DFT (r2SCAN) predicts that Ba3ScIrO6 in R-3c has a bulk modulus K of 116 GPa.

DFT (r2SCAN) gives tetragonal Ba<sub>3</sub>Pd<sub>2</sub>O<sub>7</sub> (barium palladium oxide) in I4/mmm, #139 a bulk modulus K of 117 GPa.